{"formula": "goethite (FeO(OH))", "sg": "Pnma", "experimental value": "density 4.26 g/cm³ (goethite, printed as specific gravity)", "xc": "r²SCAN+U", "density [g/cm³]": 4.23, "energy above competing phases [meV/atom]": -13}
{"formula": "LaPd2Si2", "sg": "I4/mmm", "xc": "r²SCAN+rVV10", "density [g/cm³]": 7.48, "cohesive energy [eV/atom]": 5.52, "states at Fermi level [per eV per atom]": 0.455}